Compound; Symmetry; Method; Remark; Result
Pd₂AuCu₂; C2/m; PET-MAD-S 1.6 (machine-learned potential); -; "G_H 40.90 GPa; Hill Young's modulus E_H 112.2 GPa; ν (Hill average) 0.372; longitudinal sound velocity v_l (polycrystalline) 4.001 km s⁻¹; polycrystalline transverse sound velocity 1.805 km s⁻¹; elastic-constant Debye temperature T_D 250.2 K"
Zr₄Pd₂BiSb₅; I4̄2m; PET-OMat-S (machine-learned potential); -; "G_H 29.18 GPa; Hill Young's modulus E_H 79.10 GPa; highest Gamma-point phonon wavenumber of the calculated cell 179.5 cm⁻¹; mixing energy relative to Zr₂PdSb₃ and Zr₂PdBi₃ in the P4̄m2 structure 12.41 meV atom⁻¹; ν (Hill average) 0.355; longitudinal sound velocity v_l (polycrystalline) 3.942 km s⁻¹"
WRh₈; I4/mmm; PET-OMAD-S (machine-learned potential); -; "G_H 169.8 GPa; Hill Young's modulus E_H 424.0 GPa; C11 526.5 GPa; C12 120.1 GPa; C13 198.3 GPa; C33 446.4 GPa"
Sr₂Pb₄TeSe₅; C2/m; MACE-MPA-0 (machine-learned potential); -; "G_H 22.89 GPa; Hill Young's modulus E_H 57.91 GPa; highest Gamma-point phonon wavenumber of the calculated cell 171.1 cm⁻¹; mixing energy relative to SrPb₂Te₃ and SrPb₂Se₃ in the P3̄m1 structure -3.232 meV atom⁻¹; ν (Hill average) 0.265; longitudinal sound velocity v_l (polycrystalline) 3.276 km s⁻¹"
BaAu₂SnSe₂S₂; C2; PET-OMat-S (machine-learned potential); -; "G_H 7.27 GPa; Hill Young's modulus E_H 19.78 GPa; highest Gamma-point phonon wavenumber of the calculated cell 308.7 cm⁻¹; mixing energy relative to BaAu₂SnS₄ and BaAu₂SnSe₄ in the I222 structure 3.811 meV atom⁻¹; ν (Hill average) 0.360; longitudinal sound velocity v_l (polycrystalline) 2.322 km s⁻¹"
FePtNi₅; R3m; MACE-MPA-0 (machine-learned potential); -; "G_H 85.20 GPa; Hill Young's modulus E_H 224.2 GPa; C11 349.2 GPa; C12 150.8 GPa; C13 119.6 GPa; C33 347.2 GPa"
LaGe₃; R3̄m; SevenNet-l3i5 (machine-learned potential); -; "G_H 18.82 GPa; Hill Young's modulus E_H 50.93 GPa; C11 101.8 GPa; C12 57.92 GPa; C13 39.15 GPa; C33 65.36 GPa"
Ni₂CuAl₃; P4/mmm; SevenNet-l3i5 (machine-learned potential); -; "G_H 42.67 GPa; Hill Young's modulus E_H 117.0 GPa; C11 194.5 GPa; C12 139.3 GPa; C13 140.0 GPa; C33 154.3 GPa"
CdZnHg₂STe₃; Amm2; Stillinger-Weber (force field); -; "G_H 18.97 GPa; Hill Young's modulus E_H 50.32 GPa; highest Gamma-point phonon wavenumber of the calculated cell 343.0 cm⁻¹; mixing energy relative to CdHg₃STe₃ and CdZn₃STe₃ in the Amm2 structure 0.653 meV atom⁻¹; ν (Hill average) 0.326; longitudinal sound velocity v_l (polycrystalline) 3.273 km s⁻¹"
HgIn4As4Se; R3m; PET-OMat-S (machine-learned potential); -; "G_H 23.25 GPa; Hill Young's modulus E_H 59.86 GPa; C11 81.98 GPa; C12 30.11 GPa; C13 26.98 GPa; C33 90.80 GPa"
MgSn2As2; R-3m; MACE-MPA-0 (machine-learned potential); -; "G_H 19.92 GPa; Hill Young's modulus E_H 51.35 GPa; C11 74.89 GPa; C12 25.30 GPa; C13 28.97 GPa; C33 52.00 GPa"
Ag₂CdP₂S₆; C2/c; rVV10; -; "G_H 13.95 GPa; Hill Young's modulus E_H 37.38 GPa; ν (Hill average) 0.340"
Cs₂AuCdO; P2₁/m; SevenNet-0 (machine-learned potential); doubtful: it relaxed to a cell whose proportions differ from the given one's by over 8%; "G_H 6.69 GPa; Hill Young's modulus E_H 17.71 GPa; ν (Hill average) 0.324; longitudinal sound velocity v_l (polycrystalline) 2.059 km s⁻¹; polycrystalline transverse sound velocity 1.050 km s⁻¹; elastic-constant Debye temperature T_D 109.9 K"
Ga6AlN7; I-4m2; DFT (PBEsol); -; "G_H 107.3 GPa; Hill Young's modulus E_H 270.9 GPa; C11 366.5 GPa; C12 56.20 GPa"
In₂GaAs₂Sb; Pm; DFT (PBEsol); -; "G_H 26.60 GPa; Hill Young's modulus E_H 68.52 GPa; ν (Hill average) 0.288; empirically estimated Vickers hardness 4.017 GPa"
HfZrMo; I4mm; MACE-MPA-0 (machine-learned potential); -; "G_H 31.04 GPa; Hill Young's modulus E_H 85.52 GPa; C11 185.9 GPa; C12 91.31 GPa; C13 86.53 GPa; C33 153.8 GPa"